Simulation summary

Within r²SCAN, CaNi₂ in P6₃/mmc is found to have a magnetization M of 0.1 μ_B/atom.

defect chalcopyrite CdAl₂S₄ was studied in GGA-PBEsol, where its magnetization M equals 0.0 μ_B/atom.

Within GGA-PBE, AuTaS₂ in P6̄m2 is found to have a magnetization M of 0.0 μ_B/atom.

Cs2CdO2 in I4/mmm was studied in r²SCAN+rVV10, where its magnetization M equals 0.0 μ_B/atom.

Within GGA-PBEsol, Ti₂VB₂C₂ in R3m is found to have a magnetization M of 0.0 μ_B/atom.

Within GGA-PBEsol, NaRaAl4O6N in P63mc is found to have a magnetization M of 0.0 μ_B/atom.

Within r²SCAN, LaThGeAs in P4/mmm is found to have a magnetization M of 0.0 μ_B/atom.

Within r²SCAN, BaMgPt in P4/nmm is found to have a magnetization M of 0.0 μ_B/atom.